DFT results

1. tetragonal ScPdIn5 [No. 123], Ta_Sc defect, site fraction 1/4: DFT-PBEsol substitution energy 2.97 eV
2. Ag2CdSiS4 [Pmn21], Sb substituting for Cd, 1 in 4: vdW-DF2 (remark: doubtful: it includes the strain energy of another functional's geometry) substitution energy 2.11 eV
3. V7Rh [Im-3m], Cu substituting for Rh, 1 in 4: DFT-HSE06 (remark: doubtful: it includes the strain energy of another functional's geometry) substitution energy 2.62 eV
4. hexagonal SrAuBi [No. 194], As_Bi defect, site fraction 1/8: DFT-r2SCAN substitution energy -0.51 eV
5. tetragonal Mg2Ir5GaB2 [No. 127], Al_Ga defect, site fraction 1/4: rev-vdW-DF2 (remark: doubtful: it includes the strain energy of another functional's geometry) substitution energy -0.80 eV
6. triclinic Sn2Ge2SSe7 [No. 1], In_Ge defect (next to 6 Se), site fraction 1/4: r2SCAN+D3(BJ)+SOC (remark: doubtful: it includes the strain energy of another functional's geometry) substitution energy -0.56 eV
7. monoclinic MgCd3Zn2O6 [No. 6], Sb_Mg defect, site fraction 1/4: DFT-HSE06 substitution energy 3.90 eV
8. cubic Ta2CrFe [No. 225], Cu_Fe defect, site fraction 1/8: DFT (LDA) (remark: doubtful: it includes the strain energy of another functional's geometry) substitution energy 1.22 eV